MACE-MPA-0 (machine-learned potential) gives Ta2CuAl3 (R-3m) a lowest q = 0 optical phonon frequency ν_opt (minus sign if imaginary) of 87.37 1/cm.